Simulation summary

| Crystal | Space group | Method | CIE 1976 lightness | a* | CIELAB b* | Chroma in the CIE L*a*b* colour space |
|---|---|---|---|---|---|---|
| hexagonal thorium palladium antimonide Th6PdSb2 | P-62m, no. 189 | r²SCAN+rVV10 | 86 | -1 | 9 | 9 |
| orthorhombic strontium silver germanide SrAg5Ge2 | Immm, no. 71 | DFT-r2SCAN | 78 | 2 | 10 | 11 |